Fm-3m ZrN(100) on Fd-3m MgCu2(100)
functional: r2SCAN+rVV10
work of separation: 1.89 J/m²
shortest distance across: 2.02 Å
contact potential: -2.12 eV

film of Ru(10-10) (P63/mmc) on BaO2(001) (I4/mmm)
functional: r2SCAN+rVV10
remark: this method failed a lab check: work of separation
work of separation: 2.77 J/m²

film of WS2(0001) (P63/mmc) on Al4CO4(010) (Cmc21)
functional: r2SCAN+rVV10
work of separation: 0.241 J/m²
shortest distance across: 2.99 Å
interface dipole: 0.0860 eV

film of Co(100) (Fm-3m) on InF3(10-14) (R-3c), coincidence cell 2
functional: r2SCAN+rVV10
remark: this method failed a lab check: work of separation
work of separation: 1.50 J/m²

film of K(100) (Im-3m) on MgSb2O6(001) (P42/mnm)
functional: r2SCAN+rVV10
remark: this method failed a lab check: work of separation
work of separation: 2.51 J/m²

P63mc GaN(11-20) on F-43m ZnSe(110)
functional: r2SCAN+rVV10
work of separation: 0.869 J/m²
shortest distance across: 1.96 Å
interface dipole: -0.307 eV

film of BaTiO3(110) (P4mm) on LaTaO4(100) (P21/c)
functional: r2SCAN+rVV10
work of separation: 1.34 J/m²
shortest distance across: 2.36 Å
interface dipole: 0.262 eV

P-3m1 MgBr2(0001) on P-4m2 InGaSb2(100) [zincblende (110)]
functional: r2SCAN+rVV10
work of separation: 0.154 J/m²
shortest distance across: 3.65 Å
interface dipole: -0.128 eV

Pmmn Ag3Sn(001) on P21/c Co2Al9(001)
functional: r2SCAN+rVV10
work of separation: 1.93 J/m²
shortest distance across: 2.51 Å
contact potential: -0.00593 eV

film of Hf3Te2(001) (I4/mmm) on AlAs(100) (F-43m)
functional: r2SCAN+rVV10
remark: this method failed a lab check: work of separation
work of separation: 0.352 J/m²

film of CaZrO3(100) (Pnma) on SiGe(110) (F-43m)
functional: r2SCAN+rVV10
work of separation: 1.98 J/m²
shortest distance across: 1.69 Å
interface dipole: -1.61 eV

film of SnWO4(010) (Pnna) on Al5C3N(0001) (P63/mmc)
functional: r2SCAN+rVV10
work of separation: 0.277 J/m²
shortest distance across: 2.97 Å
interface dipole: 0.0720 eV

film of BeSiN2(010) (Pna21) on HfO2(10-1) (P21/c)
functional: r2SCAN+rVV10
work of separation: 2.00 J/m²
shortest distance across: 1.59 Å
interface dipole: 1.28 eV

film of WS2(0001) (P63/mmc) on SbI3(01-12) (R-3)
functional: r2SCAN+rVV10
work of separation: 0.194 J/m²
shortest distance across: 3.42 Å
interface dipole: -0.00548 eV

film of Sr(0001) (P63/mmc) on Y3Ge5(010) (Fdd2)
functional: r2SCAN+rVV10
work of separation: 1.49 J/m²
shortest distance across: 3.07 Å
contact potential: -1.21 eV

film of TaB2(0001) (P6/mmm) on CdCl2(0001) (R-3m), coincidence cell 2
functional: r2SCAN+rVV10
remark: this method failed a lab check: work of separation
work of separation: 0.278 J/m²

film of NaCl(110) (Fm-3m) on CuAlO2(10-10) (P63/mmc), coincidence cell 2
functional: r2SCAN+rVV10
work of separation: 0.379 J/m²
shortest distance across: 2.43 Å
interface dipole: -1.38 eV

film of InSe(0001) (P-6m2) on RbLuS2(0001) (R-3m)
functional: r2SCAN+rVV10
work of separation: 0.249 J/m²
shortest distance across: 3.68 Å
interface dipole: 2.48 eV

film of SrTiO3(100) (Pm-3m) on BaS(100) (Fm-3m)
functional: r2SCAN+rVV10
work of separation: 0.752 J/m²
shortest distance across: 2.48 Å
interface dipole: 0.678 eV

film of C(0001) (P63/mmc) on TaAs2(20-1) (C2/m)
functional: r2SCAN+rVV10
work of separation: 0.371 J/m²
shortest distance across: 3.44 Å
contact potential: -0.794 eV

Fm-3m RbF(100) on Pbam PbZrO3(100)
functional: r2SCAN+rVV10
work of separation: 0.642 J/m²
shortest distance across: 2.12 Å
interface dipole: -1.18 eV

film of Ti(10-10) (P63/mmc) on Ca4Bi2O(001) (I4/mmm)
functional: r2SCAN+rVV10
remark: this method failed a lab check: work of separation
work of separation: 1.78 J/m²

film of Na2Se(110) (Fm-3m) on Sm2O2Se(01-11) (P-3m1)
functional: r2SCAN+rVV10
work of separation: 0.521 J/m²
shortest distance across: 2.31 Å
interface dipole: -0.396 eV

film of Fe4N(111) (Pm-3m) on Mg4Nb2O9(0001) (P-3c1)
functional: r2SCAN+rVV10
remark: this method failed a lab check: work of separation
work of separation: 1.37 J/m²

P-6m2 GaSe(0001) on R3m MoS2(0001)
functional: r2SCAN+rVV10
work of separation: 0.265 J/m²
shortest distance across: 3.54 Å
interface dipole: -0.0813 eV

film of Ti(10-10) (P63/mmc) on CaCrO4(100) (I41/amd)
functional: r2SCAN+rVV10
remark: this method failed a lab check: work of separation
work of separation: 5.52 J/m²

film of TiAl(001) (P4/mmm) on HgF2(111) (Fm-3m)
functional: r2SCAN+rVV10
remark: this method failed a lab check: work of separation
work of separation: 5.26 J/m²

Fm-3m Li2S(111) on F-43m GaAs(111)B, fit 2
functional: r2SCAN+rVV10
work of separation: 0.788 J/m²
shortest distance across: 2.25 Å
interface dipole: -1.47 eV

P42/mnm TiO2(100) on F-43m GaN(100)
functional: r2SCAN+rVV10
work of separation: 3.31 J/m²
shortest distance across: 1.80 Å
interface dipole: -1.18 eV

film of Tm(0001) (P63/mmc) on La2O2S(0001) (P-3m1)
functional: r2SCAN+rVV10
remark: this method failed a lab check: work of separation
work of separation: 1.78 J/m²

TaN-terminated Ta2N(11−21) (ε-Fe2N type) with an Os(0001) overlayer
functional: r2SCAN+rVV10
work of separation: 5.16 J/m²
work of adhesion (at most twice the metal's surface energy): 5.16 J/m²
contact angle: 65.4 degrees
spacing: 2.18 Å

Fm-3m Al(100) on P63mc InN(10-10)
functional: r2SCAN+rVV10
remark: this method failed a lab check: work of separation
work of separation: 2.18 J/m²